First-principles data

[TASK] tetragonal RbCsTe (P4/nmm): m_e* = 0.55 m0
[DFT (PBEsol)] rhombohedral CoCr2SnO6 (R3): largest single-site spin moment (m_max) = 2.508 Bohr magnetons
[DFT (PBEsol)] orthorhombic CoPt3O6 (Cmmm), at 2 GPa (remark: not the ground state): lowest zone-center optical phonon frequency (negative if imaginary) = 112.2 cm⁻¹
[DFT (PBEsol)] tetragonal ZrRh2Au (P4/mmm): average volume per atom = 15.6 Å³/atom
[evGW@r²SCAN] Ga3AlSb2As2 (Pmm2): theoretical minimum direct band gap = 1.044 eV
[HSE06 hybrid DFT] cubic In2MnHgF6 (Fm-3m): magnetic moment per atom = 0.30 μ_B/atom
[DFT-LDA] orthorhombic Ge2Sn3Si2C (Amm2): enthalpy of formation = 0.52 eV atom⁻¹
[PET-OMat-S+D3(BJ) (machine-learned potential)] cubic ZrRhP (F-43m): K_0 = 170 GPa
[DFT (PBEsol)] hexagonal LiAuTe (P6_3mc): lowest zone-center optical phonon frequency (negative if imaginary) = 25.52 cm⁻¹
[mBEEF] cubic Mn2CoIn (F-43m) (remark: not the ground state): theoretical band gap E_g = 0.00 eV
[DFT (PBEsol)] rhombohedral Sn6Si3Ge (R3m), +0.5% uniaxial strain along [11-20]: strain energy = 0.188 meV/atom, σ (uniaxial, tension positive) = 0.417 GPa
[HSEsol] tetragonal Cr2Mn3Al (P4/mmm), +1.5% biaxial strain in the (001) plane: average volume per atom = 11.0 Å³/atom
[DFT (PBEsol)] InAl3O6 (R-3) (remark: without LO-TO splitting): highest phonon wavenumber at q = 0 (without LO–TO splitting) = 707 cm⁻¹
[DFT (PBEsol)] RbVSe2 (I-4m2): stiffness matrix element C12 = 16.64 GPa, stiffness matrix element C13 = 23.85 GPa, stiffness matrix element C33 = 46.63 GPa, stiffness matrix element C44 = 17.00 GPa, largest single-site spin moment (m_max) = 1.848 Bohr magnetons, Poisson's ratio (Hill) = 0.297
[vdW-DF2] cubic Pt3Cd (Pm-3m): electronic density of states near the Fermi level (within about 0.2 eV) = 1.095 states/eV per atom
[SCAN] cubic MgHf2In (Fm-3m): electronic density of states near the Fermi level (within about 0.2 eV) = 0.798 states/eV per atom, Fermi velocity averaged over the Fermi surface = 3.485 10⁵ m/s
[r2SCAN meta-GGA] In4NAs2Sb (P3m1) (remark: without LO-TO splitting): highest phonon wavenumber at q = 0 (without LO–TO splitting) = 503 cm⁻¹
[DFT (PBEsol)] AlB2-type ZrB2 (P6/mmm), +6.75% shear strain between [11-20] and [1-100]: electronic density of states near the Fermi level (within about 0.2 eV) = 0.099 states/eV per atom, strain energy = 38.51 meV/atom, τ = 17.97 GPa
[r2SCAN meta-GGA] orthorhombic NaNbS3 (Amm2): theoretical band gap E_g = 0.58 eV
[HSE06 hybrid DFT] KLiSnS2 (C2/m) (remark: without LO-TO splitting): highest phonon wavenumber at q = 0 (without LO–TO splitting) = 451 cm⁻¹
[HSE06 hybrid DFT] tetragonal ZrZnGa2 (P4/mmm): average volume per atom = 16.7 Å³/atom
[DFT (PBEsol)] V4Mo (R-3m), at 12 GPa: lowest zone-center optical phonon frequency (negative if imaginary) = 223.9 cm⁻¹
[ωB97X] Cu2ZnSiS4 (Pc), +1.5% biaxial strain in the (001) plane: theoretical band gap E_g = 7.76 eV [observed: unstrained Cu2ZnSiS4 (β): optical gap 3.2 eV (powder, approximate, edge from α/β mixture, diffuse reflectance)]
[DFT (PBEsol)] trigonal LaMn2Sb2 (P-3m1) (remark: doubtful): ρ_calc = 6.624 g/cm³, lattice parameter c = 7.269 Å, average nearest-neighbor distance at the 6-coordinate La site = 3.211 Å